(ClO2)RuF6 in P2/c, No. 13 was studied in r²SCAN+rVV10, where its average partial charge on ruthenium by Bader partitioning equals 2.54 e, its average partial charge on chlorine by Bader partitioning equals 2.46 e, its average partial charge on oxygen by Bader partitioning equals -0.85 e and its average partial charge on fluorine by Bader partitioning equals -0.55 e.
Within DFT (r2SCAN), CmF3 in P63/mmc, No. 194 is found to have an average Bader charge of Cm of 2.38 e and an average partial charge on fluorine by Bader partitioning of -0.79 e.
Within r²SCAN+rVV10, Cs2ReBr5F in I4mm, No. 107 is found to have an average partial charge on cesium by Bader partitioning of 0.86 e, an average partial charge on rhenium by Bader partitioning of 1.68 e, an average partial charge on bromine by Bader partitioning of -0.54 e and an average partial charge on fluorine by Bader partitioning of -0.69 e.
Within r²SCAN+rVV10, Tl3Ce2BiS6 in C2/m, No. 12 is found to have an average partial charge on thallium by Bader partitioning of 0.60 e, an average partial charge on cerium by Bader partitioning of 1.86 e, an average partial charge on bismuth by Bader partitioning of 1.36 e and an average partial charge on sulfur by Bader partitioning of -1.15 e.
CaYSc2S4 in P2/m was studied in DFT (r2SCAN), where its average partial charge on calcium by Bader partitioning equals 1.41 e, its average partial charge on yttrium by Bader partitioning equals 1.76 e, its average partial charge on scandium by Bader partitioning equals 1.65 e and its average partial charge on sulfur by Bader partitioning equals -1.62 e.
UNpMnFe in F-43m, No. 216 was studied in DFT (r2SCAN), where its average partial charge on uranium by Bader partitioning equals 0.23 e, its average partial charge on neptunium by Bader partitioning equals 0.14 e, its average partial charge on manganese by Bader partitioning equals -0.05 e and its average partial charge on iron by Bader partitioning equals -0.32 e.
Within DFT (r2SCAN), Tm3Ni6Al2 in Im-3m, No. 229 is found to have an average partial charge on thulium by Bader partitioning of 1.34 e, an average partial charge on nickel by Bader partitioning of -1.08 e and an average partial charge on aluminum by Bader partitioning of 1.23 e.
TaSe2I2 in C2/m, No. 12 was studied in r²SCAN+rVV10, where its average partial charge on tantalum by Bader partitioning equals 1.60 e, its average partial charge on selenium by Bader partitioning equals -0.34 e and its average partial charge on iodine by Bader partitioning equals -0.46 e.
Ag7Zn5In in Imm2, No. 44 was studied in DFT (r2SCAN), where its average partial charge on silver by Bader partitioning equals -0.18 e, its average partial charge on zinc by Bader partitioning equals 0.18 e and its average partial charge on indium by Bader partitioning equals 0.37 e.
Within DFT (r2SCAN), Mg2GeO4 in Imma, No. 74 is found to have an average partial charge on magnesium by Bader partitioning of 1.75 e, an average partial charge on germanium by Bader partitioning of 2.49 e and an average partial charge on oxygen by Bader partitioning of -1.50 e.
orthorhombic perovskite KCdF3 was studied in DFT (r2SCAN), where its average partial charge on potassium by Bader partitioning equals 0.90 e, its average partial charge on cadmium by Bader partitioning equals 1.49 e and its average partial charge on fluorine by Bader partitioning equals -0.80 e.
Within DFT (r2SCAN), ZnTi4N3 in P63/mmc is found to have an average partial charge on zinc by Bader partitioning of -0.93 e, an average partial charge on titanium by Bader partitioning of 1.63 e and an average partial charge on nitrogen by Bader partitioning of -1.86 e.